formula & space group & case & method & minimum O-Cu distance [Å] \\
\hline
cubic copper (Cu) & Fm-3m, No. 225 & pair of substitutional silver (replacing copper) and interstitial oxygen atoms, separated by 3.01 Å, 3 host atoms adjacent to both, 6 Cu around O, 108-site supercell & r2SCAN & 1.97 \\